{"formula": "tetragonal intermetallic ZrV₄Mo₅", "sg": "P4/mmm, no. 123", "xc": "DFT-r2SCAN", "plasma frequency ωp [eV]": 5.98, "√⟨v_F²⟩ [×10⁵ m/s]": 4.90, "ρλ [×10⁻¹⁶ Ω m²]": 7.45, "minimum plasma frequency [eV]": 4.21, "ωp,max [eV]": 6.68, "product of resistivity and electron mean free path along the most favourable axis [×10⁻¹⁶ Ω m²]": 5.99}